DFT results

TiHg2LiF6 in C2; r2SCAN+U; density 5.91 g/cm³; energy above competing phases -4 meV/atom; states at Fermi level 0.04 per eV per atom
Pd2CaSi2 in I4/mmm; r²SCAN; net magnetic moment 0.00 μB/atom